Within PET-OMat-S (machine-learned potential), tetragonal SiPd2 (I4/mmm, no. 139) (+3.38% shear, axes [100] and [001]) is found to have an energy relative to the unstrained cell of 2.778 meV/atom and a shear stress of 1.820 GPa.
Within MACE-MPA-0 (machine-learned potential), MgVO3 (Cmcm) (-2% biaxial strain in the (010) plane) is found to have an energy relative to the unstrained cell of 6.354 meV/atom and a mean in-plane stress, positive in tension of -3.502 GPa.
tetragonal Ag2Pd3 (P4/mmm, no. 123) ((001) biaxial strain, ε = +1%) was studied in EAM (force field), where its energy relative to the unstrained cell equals 1.089 meV/atom and its mean in-plane stress, positive in tension equals 1.079 GPa.
Within GFN1-xTB (tight binding), tetragonal HfTi3CN3 (P4/mmm, no. 123) (uniaxial [110] strain of +1.5%) is found to have an energy relative to the unstrained cell of 2.399 meV/atom and a uniaxial stress, positive in tension of 4.726 GPa.